Y₆WO₁₂ in R-3, no. 148, +2.4% uniaxial strain along [0001], other dimensions held by PET-MAD-S 1.6 (machine-learned potential) → wavenumber of the lowest-lying optical phonon at the Brillouin zone centre (negative if imaginary) 108.2 1/cm
Cd₄Zn₂SeS₃Te₂ in C2, no. 5, -4.5% biaxial strain in the (001) plane by Stillinger-Weber (force field) → wavenumber of the lowest-lying optical phonon at the Brillouin zone centre (negative if imaginary) 77.42 1/cm